Calculated properties

La3Ge7 in Cmmm, orthorhombic
functional: r²SCAN
volumetric mass density: 6.50 g/cm3
decomposition energy ΔE_d (compound minus competing phases): 141 meV/atom
E_coh: 4.44 eV atom⁻¹
DOS at the Fermi level: 0.46 per eV per atom

RbSr2BiO5 in Immm, orthorhombic, (011) slab
functional: r2SCAN+rVV10
E_vac − E_VBM: 4.0 eV

LuSc3Mn4Si4 in Pm
functional: r2SCAN+rVV10
degree of spin polarization of the current: 0.00 %
rms Fermi velocity: 1.47 10⁵ m/s
minimum plasma frequency over all directions: 1.22 eV
ρλ product: 37.1 10⁻¹⁶ Ω m²
minimum ρλ over the transport axes: 26.6 10⁻¹⁶ Ω m²
resistivity scaling figure of merit ρ_0 × λ (worst axis): 49.2 10⁻¹⁶ Ω m²

NbS2 in P-6m2, hexagonal
functional: r2SCAN+rVV10
formation enthalpy: -1.2 eV atom⁻¹
experimental value: NbS2 (phase not stated): formation enthalpy = -356 kJ/mol (298.15 K)

La2Sn2O7 in Fd-3m, temperature: 300
functional: r²SCAN
r2SCAN BTE lattice thermal conductivity along c at room temperature: 7.46 W/(m K)

LuAl(BO3)2 in R-3
functional: HSE
formation enthalpy: -3.0 eV atom⁻¹

HoMg2Co9 in R-3m, rhombohedral
functional: r2SCAN+DMFT at 600 K with a fixed double counting
sensitivity of the electrical resistivity to a factor-of-ten decrease in the assumed scattering rate: 33 %
paramagnetic DMFT electronic thermal conductivity at 600 K: 19.9 W/(m K)

gamma-Bi2Sn2O7, (210) slab
functional: r²SCAN
remark: may be polar
surface formation energy: 1.2 J/m²

monazite-type LaAsO4
functional: r²SCAN
largest principal value of the r2SCAN BTE lattice thermal conductivity tensor at room temperature: 3.11 W/(m K)

TaNb2Au in Cmmm, orthorhombic, gap: HSE06
functional: r2SCAN, with independent particles
thickness giving an optical density (OD) of 3 at a wavelength of 193 nm: 37 nm
film refractive index at 193 nm: 1.44
extinction coefficient k of the film at 193 nm: 2.87

CuIn2AsTe2 in I-4m2, tetragonal
functional: r²SCAN
remark: without scattering by electrons
r2SCAN-BTE κ_l ∥ a at room temperature: 9.71 W/(m K)
phonon thermal conductivity along b at room temperature from r²SCAN Boltzmann transport calculations: 9.71 W/(m K)
r2SCAN BTE lattice thermal conductivity along c at room temperature: 6.70 W/(m K)
average lattice thermal conductivity κ_L at room temperature without isotope scattering (Boltzmann transport equation, r2SCAN): 8.80 W/(m K)
largest principal value of the r2SCAN BTE lattice thermal conductivity tensor at room temperature: 9.71 W/(m K)

SrCa2Mg in P4mm, tetragonal
functional: a search for other structures (r2SCAN, from learned potentials' guesses)
energy above this phase of the most stable alternative polymorph from a structure search: 1 meV/atom

Tb(CN2)F in Cmcm, orthorhombic
functional: r²SCAN
remark: 4f moments left out
net magnetization: 0.0 Bohr magnetons per atom

LaAu3Ga4 in P4/mmm, tetragonal
functional: HSE06 with spin-orbit coupling
bandgap calculated using HSE06 with SOC: 0.00 eV
signed inversion gap at the HSE06 level (positive if normal, negative if inverted): -1.52 eV

Na2CaBi2Nb4O15 in Cmc2_1, orthorhombic
functional: r²SCAN
net magnetization: 0.0 Bohr magnetons per atom

Li3NiFe4O8 in C2/m
functional: r2SCAN+U
net magnetization: 0.7 Bohr magnetons per atom

Hg3Pb4 in Cm, monoclinic
functional: r2SCAN, with independent particles
extinction coefficient k of the film at 365 nm: 3.40
film refractive index at 365 nm: 1.11

TlCaZrF7 in Cmcm, orthorhombic
functional: Meep, on r2SCAN with the gap of HSE06
metalens zone efficiency at 365 nm: 23.5 %

K3SiTe3 in C2/m, monoclinic
functional: phonons at Γ and the response to a field (r2SCAN+rVV10)
ε_s (AMSET input): 7.9
effective polar optical phonon energy: 16 meV

CrNb3S6 in P6_322, hexagonal
functional: r²SCAN
modulus of rigidity: 72 GPa
Young's modulus: 170 GPa

Bi3SbSe6 in P2_1/m, monoclinic, (100) slab
functional: r2SCAN+rVV10
surface formation energy: 0.2 J/m²

CaMg2As2 in P-3m1, trigonal
functional: r2SCAN+rVV10
volumetric mass density: 3.43 g/cm3
decomposition energy ΔE_d (compound minus competing phases): -112 meV/atom
E_coh: 3.53 eV atom⁻¹
experimental value: density = 3.4 g/cm³ (Al2CaSi2 type, X-ray density)

Sc3IrZn2 in P-3m1, trigonal, (02-21) slab
functional: r²SCAN
surface formation energy: 1.6 J/m²

LaMg3Ga2 in P6/mmm, hexagonal
functional: r²SCAN
modulus of rigidity: 30 GPa
Young's modulus: 76 GPa

ZnSO3 in Pnma, orthorhombic
functional: HSE
calculated direct gap E_g^dir: 5.62 eV

Ga2GeS in I-42d, (102) surface
functional: r2SCAN+rVV10
surface formation energy: 0.8 J/m²

SrIr2GaSi in P4/nmm, (101) surface
functional: r²SCAN
work function φ: 3.0 eV

SrMn(SeO3)2 in P2_1/c, monoclinic
functional: r2SCAN+U
incompressibility: 35 GPa

P2TeSe2 in C2/m
functional: r2SCAN+rVV10
formation enthalpy: 0.0 eV atom⁻¹

Hf3GeO8 in I-42m, tetragonal
functional: r2SCAN, harmonic
r2SCAN frequency of the lowest optical mode at Γ (negative values denote imaginary frequencies): 89 cm^-1
ω_max(Γ) (r2SCAN, no LO-TO splitting): 772 cm^-1
lowest r2SCAN vibrational frequency among modes that double the unit cell (negative for an imaginary mode): 27 cm^-1
r2SCAN imaginary soft-mode frequency (most negative value, 0 if none): 0 cm^-1
highest frequency in the r²SCAN phonon dispersion: 805 cm^-1
average phonon frequency (r2SCAN): 387 cm^-1

LuAl3C3 in P6_3/mmc, hexagonal, (0001) slab
functional: r²SCAN
remark: may be polar
surface formation energy: 2.0 J/m²

γ-CuBr
functional: r²SCAN
incompressibility: 50 GPa
experimental value: bulk modulus = 39 GPa (zincblende)